According to r2SCAN+rVV10, the band of the antisymmetric Mo-C stretch of C bonded to three Mo and O (mixed with the skeletal bend at C bonded to three Mo and O; one mode per cell) at the reacting site after the step W(CO)6 → W(CO)5* + CO* on bare Mo(110) (1.1 nm² cell) (remark: the product may have lower forms) has an average bond length for the stretching mode of 2.312 angstrom, a k_∥ (Cartesian, interatomic, along the bond) of 4.7 eV/Å² and a relative weight of the specified vibration in the band of 60 %.

According to r2SCAN+rVV10, the band of the symmetric B-H stretch of BH2 bonded to Si and Sn (one mode per cell) at the reacting site after the step BH3(g) → BH2* + H* (at the two atoms of one dimer (bare Si and bare Sn)) on clean Si(001)-2×1 (2.4 nm² cell) (remark: not checked against measurements; the product may have lower forms) has an absolute IR intensity A per cell (E-field perpendicular to the surface) of 18 km/mol.

At the DD-PBE0 on HSE06 geometries level, a nearest-neighbor Zn_Al–Zr_Al pair in sapphire (aluminium oxide) (charge +1, spin 1/2, about C1 symmetry, nucleus: Al with 6 O at 1.85 to 1.96 Å, 1.93 Å from the atom with the most spin) shows an e²qQ/h of ²⁷Al of 4.34 MHz and a Voronoi spin population of the atom of -0.005 electrons.

At the r²SCAN level, an O atom (bonded to 1 In and 3 Zn; 2.70 Å from the defect) at an O vacancy holding one H (charge -1; as H on metal; the missing O was bonded to 2 In and 2 Zn; nearest metals Zn at 1.9 Å, In at 2.1 Å, In at 2.3 Å, Zn at 2.7 Å and Zn at 3.2 Å) in amorphous In-Zn oxide (In:Zn = 1:2) (remark: not checked against measurements; a learned potential made the glass; it may ionize in a larger cell; metals trap two of the electrons, and in HSE06 such forms are almost never as stable as charge +1; without the cell's charged background, about 0.2 eV higher per unit of positive charge; with the core hole its sign may differ) shows an O 1s XPS binding energy shift (initial-state approximation) referenced to the mean of all O sites in the defect-free film of 0.44 eV and a change in the atom's initial-state O 1s binding energy on introducing the defect of 0.04 eV.

According to r2SCAN with half a core hole, an O atom (neighbours Ga at 1.85 Å (which has 4 O), Ga at 1.89 Å (4 O), In at 2.09 Å (5 O)) in amorphous InGaZnO4 (cooled at 270 K/ps) (defect-free, quenched sample 6, 1 eV broadening, energy scale calibrated to ZnO's measured peak) (remark: not checked against measurements; a learned potential made the glass) has an O K-edge absorption intensity at the top of peak 1 of 4 (as a cross section) of 1.28 Mb, an O K-edge absorption cross section at the 2nd of 4 peaks of 0.84 Mb, an O K-edge XANES peak cross-section (peak 3 of 4) of 0.58 Mb and an O K-edge NEXAFS peak height (absolute cross section, 4th of 4 peaks) of 0.60 Mb.

At the r2SCAN on r2SCAN+rVV10 geometries level, a surface O atom (bonded to Ge, and to Sn of the adsorbate; level with the adsorbate-free surface's top heavy atom) beside the adsorbed product of the step O-H* + Sn(NMe2)4 → O-Sn(NMe2)3* + HNMe2 on Ge(100)-(2×1) with every dimer capped by one OH and one H, the OH groups aligned on one side of the row (coverage 0.78 per nm²) (remark: the product may have lower forms) shows a Q_Bader of O (ground state) of -1.25 e and a Q_Bader of O (final state, incl. core-hole charge) of -0.77 e.

At the HSE06 on r2SCAN geometries level, an O atom (bonded to 2 In and 1 Zn; 2.74 Å from the defect) at an O vacancy holding one H (charge +1; as H on metal; the missing O was bonded to 2 In and 2 Zn; nearest metals Zn at 1.9 Å, In at 2.1 Å, Zn at 2.6 Å, In at 3.0 Å and In at 3.6 Å) in amorphous In-Zn oxide (In:Zn = 1:1) (remark: such values missed their lab check; a learned potential made the glass) shows a ¹⁷O quadrupolar coupling constant C_Q of 3.54 MHz.

According to DD-r2SCAN, Mg on Hf's site next to Sn on Hf's site in monoclinic HfO2 (P21/c) (in its lowest form at each charge) (remark: the pair may not be bound; its two charges lie on unlike sites or axes; not checked against measurements) has a (-2/-4) charge transition level above the VBM of 5.47 eV, a pressure derivative of the (-2/-4) level position above the valence-band maximum of 57 meV/GPa and a pressure coefficient of E_C − ε(-2/-4) of -49 meV/GPa.